DFT results

Formula	Symmetry	Method	Calculated logarithmic volume derivative of the minimum direct bandgap [eV]	Bulk modulus [GPa]
paraelectric SbSI	Pnma, orthorhombic	r2SCAN+rVV10	0.92	20.1